First-principles data

Ag2BeSiTe3S (space group P1, No. 1) | HSE06 | lowest photon energy hν with α ≥ 10 μm⁻¹: 2.806 eV | 589 nm reflectivity: 24.78 % | refractive index at a wavelength of 589 nm: 2.983 | k (589 nm): 0.003 | refractive index at a wavelength of 193 nm: 2.082 | k (193 nm): 1.943
AuGaSe2 (space group P42/m) | HSE06 | lowest photon energy hν with α ≥ 10 μm⁻¹: 4.072 eV | 589 nm reflectivity: 14.35 % | refractive index at a wavelength of 589 nm: 2.219 | k (589 nm): 0.000 | refractive index at a wavelength of 193 nm: 2.371 | k (193 nm): 1.441
CBrN (space group I4mm), at 2 GPa | rMGGAC | lowest photon energy hν with α ≥ 10 μm⁻¹: 6.589 eV | 589 nm reflectivity: 7.008 % | refractive index at a wavelength of 589 nm: 1.720 | k (589 nm): 0.000 | refractive index at a wavelength of 193 nm: 2.537 | k (193 nm): 0.045
pyrite-type GeN2, -2% axial strain in the [111] direction | r2SCANh | lowest photon energy hν with α ≥ 10 μm⁻¹: 4.964 eV | 589 nm reflectivity: 18.01 % | refractive index at a wavelength of 589 nm: 2.475 | k (589 nm): 0.000 | refractive index at a wavelength of 193 nm: 3.172 | k (193 nm): 0.487